DFT results

- TlIn$_{3}$Se$_{4}$ (I422, No. 97): HSE06 computed bandgap 0.62 eV
- Al$_{8}$OsW$_{11}$O$_{48}$ (P1, No. 1): r²SCAN0 formation energy per atom -2.45 eV per atom
- Al3VO6 (C2/c): r²SCAN+U formation energy per atom -3.14 eV per atom
- Mg$_{2}$NiRhSb$_{2}$ (P-4m2, No. 115): the RPA on formation and cohesion (on r²SCAN's orbitals) formation energy in the random phase approximation -0.49 eV per atom, atomisation energy per atom within the random phase approximation (RPA) 3.51 eV per atom
- Ca$_{2}$ScSbN$_{4}$ (P4$_{1}$22, No. 91): r²SCAN+rVV10 formation energy per atom -1.09 eV per atom
- LaMg$_{15}$Hf$_{15}$VB$_{64}$ (P6/mmm, No. 191): r2SCAN formation energy per atom -0.57 eV per atom
- Ru$_{9}$Zn$_{6}$GeSb$_{8}$ (Fm-3m, No. 225): r²SCAN+rVV10 mass density 9.32 g cm⁻³, signed distance to the hull of all other phases (positive above) -11 meV atom⁻¹, atomization energy per atom 4.28 eV per atom, DOS(E$_{F}$) 0.26 per eV per atom
- CuInMo$_{3}$I$_{8}$ (P-1, No. 2): HSE06 computed bandgap 2.00 eV
- Ti4SiC3 (P63/mmc): r2SCAN magnetization M 0.00 μ_B/atom
- Li$_{2}$CaMo$_{6}$Se$_{8}$ (P1, No. 1): r2SCAN formation energy per atom -0.94 eV per atom
- Se$_{5}$S (C2, No. 5): r2SCAN mass density 4.09 g cm⁻³, signed distance to the hull of all other phases (positive above) 18 meV atom⁻¹, atomization energy per atom 2.58 eV per atom
- ScHf2CN2 (P4/nmm): r2SCAN magnetization M 0.00 μ_B/atom